First-principles data

We ran r²SCAN+rVV10 + harmonic transition-state theory on rescaled r²SCAN geometries and vibrations on O diffusing interstitially in moly disilicide (MoSi2) (I4/mmm, No. 139) (in the slowest direction, along [001]) (remark: not checked against measurements) and found that its log₁₀ D (D in m²/s) at 100 °C is -18.3, its log₁₀ D (D in m²/s) at 400 °C is -12.9, its log₁₀ D (D in m²/s) at 800 °C is -10.4, its apparent activation energy of the diffusion coefficient at 400 °C is 0.89 eV and its log10 of the diffusion pre-exponential factor D0 (m²/s) at 400 °C is -6.2.
When P diffusing interstitially in cobalt metal (Co) (P6_3/mmc, No. 194) (ferromagnetic, in the fastest direction, within the (001) plane) is calculated with RPBE + harmonic transition-state theory (remark: not checked against measurements; most of the impurity would be trapped at vacancies, so a measured diffusivity would be lower), the log₁₀ D (D in m²/s) at 100 °C is -11.0, the log₁₀ D (D in m²/s) at 400 °C is -8.9, the log₁₀ D (D in m²/s) at 800 °C is -7.9, the apparent activation energy of the diffusion coefficient at 400 °C is 0.36 eV and the log10 of the diffusion pre-exponential factor D0 (m²/s) at 400 °C is -6.3.
We ran RPBE + harmonic transition-state theory on rescaled r²SCAN geometries and vibrations on He diffusing interstitially in elemental tantalum (Ta) (Im-3m, No. 229) (remark: not checked against measurements; rough, as the barrier is comparable to kT) and found that its log₁₀ D (D in m²/s) at 100 °C is -8.3, its log₁₀ D (D in m²/s) at 400 °C is -7.8, its log₁₀ D (D in m²/s) at 800 °C is -7.5, its apparent activation energy of the diffusion coefficient at 400 °C is 0.09 eV and its log10 of the diffusion pre-exponential factor D0 (m²/s) at 400 °C is -7.1.
When I diffusing interstitially in titanium(IV) carbide (TiC) (Fm-3m, No. 225) (at rest I takes a site of C and pushes that atom out) is calculated with r²SCAN+rVV10 + harmonic transition-state theory on rescaled r²SCAN geometries and vibrations (remark: not checked against measurements; the small cell strains the interstitial, raising its energy; the small cell strains the saddle, raising its energy; a lower path may have been missed; most of the impurity would be trapped at vacancies, so a measured diffusivity would be lower), the log₁₀ D (D in m²/s) at 100 °C is -86.2, the log₁₀ D (D in m²/s) at 400 °C is -50.6, the log₁₀ D (D in m²/s) at 800 °C is -34.1, the apparent activation energy of the diffusion coefficient at 400 °C is 5.91 eV and the log10 of the diffusion pre-exponential factor D0 (m²/s) at 400 °C is -6.3.
When B diffusing interstitially in elemental iron (Fe) (Im-3m, No. 229) (ferromagnetic) is calculated with r²SCAN + harmonic transition-state theory on rescaled RPBE geometries and vibrations (remark: the same calculation in RPBE missed its lab check on diffusivities; this functional tends to overestimate metals' moments; most of the impurity would be trapped at vacancies, so a measured diffusivity would be lower), the log₁₀ D (D in m²/s) at 100 °C is -16.4, the log₁₀ D (D in m²/s) at 400 °C is -12.1, the log₁₀ D (D in m²/s) at 800 °C is -10.1, the apparent activation energy of the diffusion coefficient at 400 °C is 0.72 eV and the log10 of the diffusion pre-exponential factor D0 (m²/s) at 400 °C is -6.7.
We ran r²SCAN + harmonic transition-state theory on an additional Cl atom in a-TiSi (mean over cells, no tunneling) (remark: not checked against measurements; a site's energy may be too low, if the glass itself settled; a most stable site has a host atom moved to another place, and a lower one may have been missed; one hop may have a higher saddle; a saddle's energy may be too low, if the glass itself settled; an unconverged hop may be higher; for H in metallic glasses such barriers are mostly above the measured ones; a learned potential made the glass; may be off by several orders of magnitude) and found that its log₁₀(D/m² s⁻¹) at 25 °C is -54.4, its log₁₀(D/m² s⁻¹) at 100 °C is -44.9 and its log₁₀(D/m² s⁻¹) at 400 °C is -28.0.
When F migration by the interstitial mechanism in Zr (P63/mmc) (in the slowest direction, nearly isotropic) is calculated with r²SCAN + harmonic transition-state theory (remark: not checked against measurements), the log₁₀ D (D in m²/s) at 100 °C is -24.3, the log₁₀ D (D in m²/s) at 400 °C is -16.3, the log₁₀ D (D in m²/s) at 800 °C is -12.6, the apparent activation energy of the diffusion coefficient at 400 °C is 1.33 eV and the log10 of the diffusion pre-exponential factor D0 (m²/s) at 400 °C is -6.4.
We ran r²SCAN+rVV10 + harmonic transition-state theory on rescaled r²SCAN geometries and vibrations on I migration by the interstitial mechanism in TiAl3 (I4/mmm) (at rest I takes a site of Al and pushes that atom out, in the slowest direction, nearly isotropic) (remark: not checked against measurements; the lowest interstitial has a host atom off its site, which may take a high barrier to reach; a lower, broken-up form of the interstitial isn't counted; the small cell strains the saddle, raising its energy; one saddle of the network is mostly a move of host atoms, with an assumed prefactor; a lower path may have been missed; most of the impurity would be trapped at vacancies, so a measured diffusivity would be lower; reaching this path from the most stable site may cost more) and found that its log₁₀ D (D in m²/s) at 100 °C is -39.1, its log₁₀ D (D in m²/s) at 400 °C is -24.7, its log₁₀ D (D in m²/s) at 800 °C is -18.0, its apparent activation energy of the diffusion coefficient at 400 °C is 2.39 eV and its log10 of the diffusion pre-exponential factor D0 (m²/s) at 400 °C is -6.7.
We ran r²SCAN+rVV10 + harmonic transition-state theory on rescaled r²SCAN geometries and vibrations on S migration by the interstitial mechanism in CoSi (P213) (remark: not checked against measurements; the small cell strains the interstitial, raising its energy; the small cell strains the saddle, raising its energy; most of the impurity would be trapped at vacancies, so a measured diffusivity would be lower) and found that its log₁₀ D (D in m²/s) at 100 °C is -13.1, its log₁₀ D (D in m²/s) at 400 °C is -10.7, its log₁₀ D (D in m²/s) at 800 °C is -9.6, its apparent activation energy of the diffusion coefficient at 400 °C is 0.39 eV and its log10 of the diffusion pre-exponential factor D0 (m²/s) at 400 °C is -7.8.
We ran PBEsol + harmonic transition-state theory on rescaled r²SCAN geometries and vibrations on O diffusing interstitially in tungsten monocarbide (WC) (P-6m2, No. 187) (in the fastest direction, nearly isotropic) (remark: not checked against measurements; a lower path may have been missed; most of the impurity would be trapped at vacancies, so a measured diffusivity would be lower) and found that its log₁₀ D (D in m²/s) at 100 °C is -42.9, its log₁₀ D (D in m²/s) at 400 °C is -26.2, its log₁₀ D (D in m²/s) at 800 °C is -18.4, its apparent activation energy of the diffusion coefficient at 400 °C is 2.78 eV and its log10 of the diffusion pre-exponential factor D0 (m²/s) at 400 °C is -5.3.
When I diffusing interstitially in palladium (Pd) (Fm-3m, No. 225) is calculated with r²SCAN + harmonic transition-state theory (remark: not checked against measurements; run without spin, though r2SCAN would give the crystal moments; the small cell strains the interstitial, raising its energy; the small cell strains the saddle, raising its energy; one saddle of the network is mostly a move of host atoms, with an assumed prefactor; most of the impurity would be trapped at vacancies, so a measured diffusivity would be lower), the log₁₀ D (D in m²/s) at 100 °C is -13.2, the log₁₀ D (D in m²/s) at 400 °C is -10.0, the log₁₀ D (D in m²/s) at 800 °C is -8.6, the apparent activation energy of the diffusion coefficient at 400 °C is 0.52 eV and the log10 of the diffusion pre-exponential factor D0 (m²/s) at 400 °C is -6.1.
When C diffusing interstitially in tantalum diboride (TaB2) (P6/mmm, No. 191) (in the fastest direction, within the (001) plane) is calculated with PBEsol + harmonic transition-state theory on rescaled r²SCAN geometries and vibrations (remark: not checked against measurements; the real crystal is probably full of vacancies, unlike this ideal one; most of the impurity would be trapped at vacancies, so a measured diffusivity would be lower), the log₁₀ D (D in m²/s) at 100 °C is -15.9, the log₁₀ D (D in m²/s) at 400 °C is -11.5, the log₁₀ D (D in m²/s) at 800 °C is -9.5, the apparent activation energy of the diffusion coefficient at 400 °C is 0.73 eV and the log10 of the diffusion pre-exponential factor D0 (m²/s) at 400 °C is -6.0.
We ran r²SCAN+rVV10 + harmonic transition-state theory on rescaled r²SCAN geometries and vibrations on B diffusing interstitially in Ru2Al3 (I4/mmm, No. 139) (in the fastest direction, within the (001) plane) (remark: not checked against measurements) and found that its log₁₀ D (D in m²/s) at 100 °C is -30.9, its log₁₀ D (D in m²/s) at 400 °C is -19.9, its log₁₀ D (D in m²/s) at 800 °C is -14.7, its apparent activation energy of the diffusion coefficient at 400 °C is 1.83 eV and its log10 of the diffusion pre-exponential factor D0 (m²/s) at 400 °C is -6.1.
When He migration by the interstitial mechanism in RuSi (Pm-3m) is calculated with r²SCAN + harmonic transition-state theory (remark: not checked against measurements; the barrier differs much at the rougher settings that chose the path; most of the impurity would be trapped at vacancies, so a measured diffusivity would be lower), the log₁₀ D (D in m²/s) at 100 °C is -14.4, the log₁₀ D (D in m²/s) at 400 °C is -10.9, the log₁₀ D (D in m²/s) at 800 °C is -9.2, the apparent activation energy of the diffusion coefficient at 400 °C is 0.60 eV and the log10 of the diffusion pre-exponential factor D0 (m²/s) at 400 °C is -6.4.
We ran r²SCAN+rVV10 + harmonic transition-state theory on rescaled r²SCAN geometries and vibrations on N migration by the interstitial mechanism in TiB2 (P6/mmm) (in the fastest direction, along [001]) (remark: not checked against measurements; one hop wasn't confirmed by a DFT saddle, so a barrier may be higher; most of the impurity would be trapped at vacancies, so a measured diffusivity would be lower; reaching this path from the most stable site may cost more) and found that its log₁₀ D (D in m²/s) at 100 °C is -12.0, its log₁₀ D (D in m²/s) at 400 °C is -9.9, its log₁₀ D (D in m²/s) at 800 °C is -8.9, its apparent activation energy of the diffusion coefficient at 400 °C is 0.34 eV and its log10 of the diffusion pre-exponential factor D0 (m²/s) at 400 °C is -7.3.
We ran PBEsol + harmonic transition-state theory on rescaled r²SCAN geometries and vibrations on S diffusing interstitially in trinickel silicide (Ni3Si) (Pm-3m, No. 221) (remark: not checked against measurements; the small cell strains the interstitial, raising its energy; the small cell strains the saddle, raising its energy; one hop wasn't confirmed by a DFT saddle, so a barrier may be higher; most of the impurity would be trapped at vacancies, so a measured diffusivity would be lower) and found that its log₁₀ D (D in m²/s) at 100 °C is -13.0, its log₁₀ D (D in m²/s) at 400 °C is -10.2, its log₁₀ D (D in m²/s) at 800 °C is -9.0, its apparent activation energy of the diffusion coefficient at 400 °C is 0.44 eV and its log10 of the diffusion pre-exponential factor D0 (m²/s) at 400 °C is -6.9.
When S diffusing interstitially in tantalum(III) nitride (TaN) (P-6m2, No. 187) (at rest S takes a site of N and pushes that atom out, in the slowest direction, along [001]) is calculated with r²SCAN + harmonic transition-state theory (remark: not checked against measurements; the small cell strains the interstitial, raising its energy; the small cell strains the saddle, raising its energy; a lower path may have been missed; most of the impurity would be trapped at vacancies, so a measured diffusivity would be lower), the log₁₀ D (D in m²/s) at 100 °C is -90.2, the log₁₀ D (D in m²/s) at 400 °C is -53.1, the log₁₀ D (D in m²/s) at 800 °C is -35.9, the apparent activation energy of the diffusion coefficient at 400 °C is 6.16 eV and the log10 of the diffusion pre-exponential factor D0 (m²/s) at 400 °C is -7.0.
When He diffusing interstitially in cobalt disilicide (CoSi2) (Fm-3m, No. 225) (on the way He takes a site of Co and pushes that atom out) is calculated with PBEsol + harmonic transition-state theory on rescaled r²SCAN geometries and vibrations (remark: not checked against measurements; one saddle of the network is mostly a move of host atoms, with an assumed prefactor), the log₁₀ D (D in m²/s) at 100 °C is -38.9, the log₁₀ D (D in m²/s) at 400 °C is -24.0, the log₁₀ D (D in m²/s) at 800 °C is -17.1, the apparent activation energy of the diffusion coefficient at 400 °C is 2.47 eV and the log10 of the diffusion pre-exponential factor D0 (m²/s) at 400 °C is -5.5.
We ran RPBE + harmonic transition-state theory on rescaled r²SCAN geometries and vibrations on F diffusing interstitially in rhenium (Re) (P6_3/mmc, No. 194) (in the slowest direction, within the (001) plane) (remark: not checked against measurements; most of the impurity would be trapped at vacancies, so a measured diffusivity would be lower; reaching this path from the most stable site may cost more) and found that its log₁₀ D (D in m²/s) at 100 °C is -25.0, its log₁₀ D (D in m²/s) at 400 °C is -16.6, its log₁₀ D (D in m²/s) at 800 °C is -12.7, its apparent activation energy of the diffusion coefficient at 400 °C is 1.39 eV and its log10 of the diffusion pre-exponential factor D0 (m²/s) at 400 °C is -6.2.
We ran PBEsol + harmonic transition-state theory on rescaled r²SCAN geometries and vibrations on an additional O atom in a-NbN (mean over cells, no tunneling) (remark: not checked against measurements; a most stable site has a host atom moved to another place, and a lower one may have been missed; a cell of the glass isn't fully settled; the settled glass's own saddles weren't calculated, which makes the barrier unsure; for H in metallic glasses such barriers are mostly above the measured ones; a learned potential made the glass; may be off by several orders of magnitude) and found that its log₁₀(D/m² s⁻¹) at 25 °C is -54.6, its log₁₀(D/m² s⁻¹) at 100 °C is -45.0 and its log₁₀(D/m² s⁻¹) at 400 °C is -28.0.
We ran PBEsol + harmonic transition-state theory on rescaled r²SCAN geometries and vibrations on B diffusing interstitially in iridium(IV) oxide (IrO2) (P4_2/mnm, No. 136) (in the slowest direction, within the (001) plane) (remark: not checked against measurements; most of the impurity would be trapped at vacancies, so a measured diffusivity would be lower) and found that its log₁₀ D (D in m²/s) at 100 °C is -43.4, its log₁₀ D (D in m²/s) at 400 °C is -26.7, its log₁₀ D (D in m²/s) at 800 °C is -18.9, its apparent activation energy of the diffusion coefficient at 400 °C is 2.78 eV and its log10 of the diffusion pre-exponential factor D0 (m²/s) at 400 °C is -5.9.
We ran RPBE + harmonic transition-state theory on rescaled r²SCAN geometries and vibrations on I diffusing interstitially in titanium disilicide (TiSi2) (Cmcm, No. 63) (at rest I takes a site of Si and pushes that atom out, in the slowest direction, along [010]) (remark: not checked against measurements; the lowest interstitial has a host atom off its site, which may take a high barrier to reach; the small cell strains the interstitial, raising its energy; the small cell strains the saddle, raising its energy; a lower path may have been missed; most of the impurity would be trapped at vacancies, so a measured diffusivity would be lower; reaching this path from the most stable site may cost more) and found that its log₁₀ D (D in m²/s) at 100 °C is -45.2, its log₁₀ D (D in m²/s) at 400 °C is -27.9, its log₁₀ D (D in m²/s) at 800 °C is -19.9, its apparent activation energy of the diffusion coefficient at 400 °C is 2.88 eV and its log10 of the diffusion pre-exponential factor D0 (m²/s) at 400 °C is -6.3.